Computed values

PBE0-D3(BJ)/SMD//B3LYP-D4 run on Al–P bond cleavage in Al(OH)2(H2O)-PH2 (a cluster model of AlP) by HF in aqueous solution, 3 further explicit waters, etchant at 1 mol/L, a path on which the metal first binds the new group (remark: this method missed its lab check; includes the metal's uptake of water; the metal may hold too few waters) finished: Gibbs free energy of the reactant complex relative to the separated reactants at 25 °C = -24.4 kJ/mol, ΔG‡(TS1) relative to separated reactants (Al–F formation + 3 H transfers, 25 °C) = 17.2 kJ/mol, G(first intermediate) − G(separated reactants) at 25 °C (intermediate with the bond intact and a new non-water group on the metal) = -55.5 kJ/mol, Gibbs energy ΔG of transition state 2 (transfer of hydrogen) relative to the infinitely separated reactants at 25 °C = -20.9 kJ/mol, ΔG(IM2) relative to isolated reactants (bond unbroken, new metal-bound group other than H₂O, T = 25 °C) = -88.7 kJ/mol, relative free energy of the product complex (PC) at 25 °C, with the sum of the isolated reactants set to zero = -116.5 kJ/mol
ωB97M-V/SMD//B3LYP-D4 run on Si–O bond cleavage in Si(OH)2F-OSi(OH)3 (a cluster model of SiO2) by H3PO4 in aqueous solution, 2 further explicit waters, etchant at 1 mol/L, associative path (remark: this method missed its lab check) finished: Gibbs free energy of the reactant complex relative to the separated reactants at 25 °C = -1.4 kJ/mol, G_rel of the 1st TS (forming Si–O bond, 25 °C, zero at separated reactants) = 28.4 kJ/mol, ΔG of the adduct intermediate with respect to the separate reactants at 25 °C = 26.2 kJ/mol, Gibbs free energy of TS2 (Si–O bond cleavage with H transfer) relative to the separated reactants at 25 °C = 48.8 kJ/mol, relative free energy of the product complex (PC) at 25 °C, with the sum of the isolated reactants set to zero = 20.3 kJ/mol
ωB97M-V/SMD//B3LYP-D4 run on the aqueous cleavage of the Si-C bond of SiF3-CH2CH2SiH3 (a cluster model of SiC or SiCO) by F⁻, 3 further explicit waters, etchant at 1 mol/L, associative path (remark: this method missed its lab check) finished: Gibbs free energy of the reactant complex relative to the separated reactants at 25 °C = 28.9 kJ/mol, Gibbs energy of the first transition state relative to the separated reactants (Si-F forms and Si-O forms, 25 °C) = 87.5 kJ/mol, ΔG of the adduct intermediate with respect to the separate reactants at 25 °C = 15.6 kJ/mol, ΔG of TS2 vs. separated reactants (Si–C cleavage + H transfer, 25 °C) = 119.6 kJ/mol, relative free energy of the product complex (PC) at 25 °C, with the sum of the isolated reactants set to zero = -109.9 kJ/mol
ωB97M-V/C-PCM//B3LYP-D4 run on Si-Si bond cleavage in Si(SiH3)2(OH)-SiH3 (a cluster model of silicon) by OH⁻ in aqueous solution, 2 further explicit waters, etchant at 1 mol/L, associative path (remark: this method missed its lab check) finished: Gibbs free energy of the reactant complex relative to the separated reactants at 25 °C = -37.0 kJ/mol, Gibbs free energy of the first transition state (Si-O bond formation and H transfer) relative to the separated reactants at 25 °C = 17.6 kJ/mol, G(first intermediate, adduct) − G(separated reactants) at 25 °C = -10.6 kJ/mol, ΔG‡ of TS2 (Si–Si scission, 25 °C) measured from the separated reactants = 6.1 kJ/mol, Gibbs free energy change at 25 °C from the separated reactants to the second intermediate, with the bond broken and a new group bonded to the central atom = -25.4 kJ/mol, G_rel of the 3rd TS (H transfer, T = 25 °C, zero at separated reactants) = -20.7 kJ/mol
r²SCAN-D4/SMD//B3LYP-D4 run on aqueous oxidation of the Si-Si bond of SiH(OSiH3)2-SiH3 (a cluster model of silicon's native oxide) by H2O2 with F⁻, 3 further explicit waters, etchant at 1 mol/L, its parts already together, multistep oxidation (remark: this method missed its lab check) finished: Gibbs free energy of the reactant complex relative to the separated reactants at 25 °C = 31.0 kJ/mol, Gibbs free energy of the first transition state (Si-O bond formation and H transfer) relative to the separated reactants at 25 °C = 40.3 kJ/mol, ΔG of the adduct intermediate with respect to the separate reactants at 25 °C = 30.6 kJ/mol, ΔG(isolated reactants → TS2) at 25 °C (Si-O forms while Si-Si and O-O break in TS2) = 31.7 kJ/mol, relative free energy of the product complex (PC) at 25 °C, with the sum of the isolated reactants set to zero = -503.0 kJ/mol
DLPNO-CCSD(T)/CBS//B3LYP-D4 plus ωB97M-V/SMD solvation run on Si–C bond-breaking reaction of Si(OH)F2-CH2SiH3 (a cluster modeling SiC or SiCO) with NH2O⁻ in water, 3 further explicit waters, etchant at 1 mol/L, associative path (remark: this method missed its lab check) finished: Gibbs free energy of the reactant complex relative to the separated reactants at 25 °C = -39.3 kJ/mol, Gibbs energy of the first transition state relative to the separated reactants (2 Si-O bonds form and H transfer, 25 °C) = 73.9 kJ/mol, ΔG of the adduct intermediate with respect to the separate reactants at 25 °C = 15.8 kJ/mol, ΔG of TS2 vs. separated reactants (Si–C cleavage + H transfer, 25 °C) = 83.1 kJ/mol, relative free energy of the product complex (PC) at 25 °C, with the sum of the isolated reactants set to zero = -121.2 kJ/mol
LC-ωPBE-D3(BJ)/SMD//B3LYP-D4 run on the aqueous cleavage of the Si-Si bond of SiHF-Si on an edge of a ten-atom cage cut from silicon and capped with H, as on a (100) face (a cluster model of silicon) by HF with H3O⁺, 3 further explicit waters, etchant at 1 mol/L, its parts already together, associative path (remark: this method missed its lab check) finished: Gibbs free energy of the reactant complex relative to the separated reactants at 25 °C = 28.8 kJ/mol, ΔG of the adduct intermediate with respect to the separate reactants at 25 °C = 47.8 kJ/mol, G(TS2) − G(separated reactants) for Si–Si breaking with 2 H transfers at 25 °C = 118.9 kJ/mol, relative free energy of the product complex (PC) at 25 °C, with the sum of the isolated reactants set to zero = -49.4 kJ/mol
r²SCAN-D4/SMD//B3LYP-D4 run on Si–N bond cleavage in the silicon nitride cluster model Si(NHSiH3)F2-NHSiH3 by two HF molecules in aqueous solution, 3 further explicit waters, etchant at 1 mol/L, its parts already together, associative path (remark: this method missed its lab check) finished: Gibbs free energy of the reactant complex relative to the separated reactants at 25 °C = 24.5 kJ/mol, Gibbs free energy of the first transition state (Si-F bond formation and H transfer) relative to the separated reactants at 25 °C = 33.9 kJ/mol, G(first intermediate, adduct) − G(separated reactants) at 25 °C = 9.8 kJ/mol, ΔG of the second intermediate vs. separated reactants (adduct, 25 °C) = -6.9 kJ/mol, ΔG(INT3, adduct) vs. separated reactants at 25 °C = 10.0 kJ/mol, Gibbs free energy of the fourth intermediate (adduct) relative to the separated reactants at 25 °C = -46.0 kJ/mol
PBE0-D3(BJ)/SMD//B3LYP-D4 run on aqueous-phase scission of the scandium–nitrogen bond in ScCl2(H2O)-NHSc(OH)2(H2O) (a molecular model for ScN) by the F⁻ ion, 3 further explicit waters, etchant at 1 mol/L, a path on which the metal first binds the new group (remark: this method missed its lab check; includes the metal's uptake of water; the metal may hold too few waters; forms with a further bridge, which can be much lower, were left out) finished: Gibbs free energy of the reactant complex relative to the separated reactants at 25 °C = -68.2 kJ/mol, G_rel of the 1st TS (forming Sc–F bond, 25 °C, zero at separated reactants) = -36.4 kJ/mol, Gibbs energy with respect to the infinitely separated reactants of the intermediate with the bond intact and a new group other than water coordinated to the metal at 25 °C = -89.9 kJ/mol, Gibbs free energy of TS2 (Sc–N bond cleavage with H transfer) relative to the separated reactants at 25 °C = -35.1 kJ/mol, relative free energy of the product complex (PC) at 25 °C, with the sum of the isolated reactants set to zero = -149.4 kJ/mol
ωB97M-V/C-PCM//B3LYP-D4 run on Zr–O bond cleavage in Zr(OH)2F-OZr(OH)3 (a cluster model of ZrO2) by H3PO4 in aqueous solution, 3 further explicit waters, etchant at 1 mol/L, a path on which the metal first binds the new group (remark: this method missed its lab check; includes the metal's uptake of water; the metal may hold too few waters; forms with a further bridge, which can be much lower, were left out) finished: Gibbs free energy of the reactant complex relative to the separated reactants at 25 °C = -121.0 kJ/mol, G_rel of the 1st TS (forming Zr–O bond, 25 °C, zero at separated reactants) = -127.4 kJ/mol, G(first intermediate) − G(separated reactants) at 25 °C (intermediate with the bond intact and a new non-water group on the metal) = -170.4 kJ/mol, Gibbs energy ΔG of transition state 2 (transfer of hydrogen) relative to the infinitely separated reactants at 25 °C = -151.9 kJ/mol, ΔG(IM2) relative to isolated reactants (bond unbroken, new metal-bound group other than H₂O, T = 25 °C) = -153.4 kJ/mol, G_rel of the 3rd TS (Zr-O bond-breaking step, T = 25 °C, zero at isolated reactants) = -113.1 kJ/mol
ωB97M-V/C-PCM//B3LYP-D4 run on AlCl2(H2O)-AsH2 + Br2 reaction in water (Al–As bond oxidation, cluster model of AlAs), 3 further explicit waters, etchant at 1 mol/L, multistep oxidation (remark: this method missed its lab check; includes the metal's uptake of water; the metal may hold too few waters) finished: Gibbs free energy of the reactant complex relative to the separated reactants at 25 °C = -6.9 kJ/mol, Gibbs energy of the intermediate relative to the separated reactants (with the bond whole and no new group other than water on the metal after the oxidant has split, 25 °C) = -253.7 kJ/mol, free energy of the second transition state (Al–As bond breaking) relative to the isolated reactants at 25 °C = -248.5 kJ/mol, relative free energy of the product complex (PC) at 25 °C, with the sum of the isolated reactants set to zero = -297.3 kJ/mol
ωB97M-V/SMD//B3LYP-D4 run on the aqueous cleavage of the Si-O bond of Si(OH)3-OC(O)CH3 (a cluster model of deposited SiO2) by HF, 3 further explicit waters, etchant at 1 mol/L, associative path (remark: this method missed its lab check) finished: Gibbs free energy of the reactant complex relative to the separated reactants at 25 °C = 17.9 kJ/mol, ΔG‡(TS1) relative to separated reactants (Si–F formation + 2 H transfers, 25 °C) = 39.1 kJ/mol, G(first intermediate, adduct) − G(separated reactants) at 25 °C = 8.3 kJ/mol, Gibbs energy ΔG of transition state 2 (transfer of hydrogen) relative to the infinitely separated reactants at 25 °C = 11.7 kJ/mol, ΔG of the second intermediate vs. separated reactants (adduct, 25 °C) = 11.1 kJ/mol, relative free energy of the product complex (PC) at 25 °C, with the sum of the isolated reactants set to zero = -23.5 kJ/mol
PBE0-D3(BJ)/SMD//B3LYP-D4 run on aqueous-phase oxidation of Si(OSiH3)(OH)2-CH3 at its Si-C bond by H2O2 with F⁻ anion (cluster model of a low-k organosilicate), 3 further explicit waters, etchant at 1 mol/L, its parts already together, multistep oxidation (remark: this method missed its lab check) finished: Gibbs free energy of the reactant complex relative to the separated reactants at 25 °C = 3.0 kJ/mol, Gibbs free energy of the first transition state (Si-O bond formation and H transfer) relative to the separated reactants at 25 °C = 77.8 kJ/mol, ΔG of the adduct intermediate with respect to the separate reactants at 25 °C = 67.1 kJ/mol, Gibbs energy of the second transition state relative to the separated reactants (C-O forms, Si-C breaks, O-O breaks and 2 H transfers, 25 °C) = 142.2 kJ/mol, relative free energy of the product complex (PC) at 25 °C, with the sum of the isolated reactants set to zero = -329.0 kJ/mol
PBE0-D3(BJ)/SMD//B3LYP-D4 run on the aqueous cleavage of the Sn-N bond of Sn(OH)3-NHSn(OH)3 (a cluster model of the oxidised surface of a nitride of Sn) by water, 3 further explicit waters, in pure water, hydrolysis (remark: this method missed its lab check; includes the metal's uptake of water; the metal may hold too few waters; forms with a further bridge, which can be much lower, were left out) finished: Gibbs free energy of the reactant complex relative to the separated reactants at 25 °C = -90.8 kJ/mol, relative free energy of the product complex (PC) at 25 °C, with the sum of the isolated reactants set to zero = -98.5 kJ/mol
LC-ωPBE-D3(BJ)/SMD//B3LYP-D4 run on the aqueous cleavage of the Si-O bond of Si(OH)F2-OH by two HF, 3 further explicit waters, etchant at 1 mol/L, its parts already together, associative path (remark: this method missed its lab check) finished: Gibbs free energy of the reactant complex relative to the separated reactants at 25 °C = 18.7 kJ/mol, ΔG‡(TS1) relative to separated reactants (Si–F formation + 2 H transfers, 25 °C) = 44.2 kJ/mol, G(first intermediate, adduct) − G(separated reactants) at 25 °C = 12.7 kJ/mol, ΔG of the second intermediate vs. separated reactants (adduct, 25 °C) = 13.4 kJ/mol, G_rel of the 3rd TS (Si-O bond-breaking step, T = 25 °C, zero at isolated reactants) = 40.3 kJ/mol, relative free energy of the product complex (PC) at 25 °C, with the sum of the isolated reactants set to zero = -9.0 kJ/mol
ωB97M-V/SMD//B3LYP-D4 run on acid hydrolysis of the Si-O bond in Si(OH)3-OH by aqueous H3O⁺, 2 further explicit waters, etchant at 1 mol/L, associative path (remark: this method missed its lab check; probably too high, as the hydronium must stay beside the bond) finished: Gibbs free energy of the reactant complex relative to the separated reactants at 25 °C = 28.4 kJ/mol, G_rel of the 1st TS (forming Si–O bond, 25 °C, zero at separated reactants) = 53.9 kJ/mol, ΔG of the adduct intermediate with respect to the separate reactants at 25 °C = 51.2 kJ/mol, Gibbs free energy of TS2 (Si–O bond cleavage with H transfer) relative to the separated reactants at 25 °C = 56.6 kJ/mol, relative free energy of the product complex (PC) at 25 °C, with the sum of the isolated reactants set to zero = 28.4 kJ/mol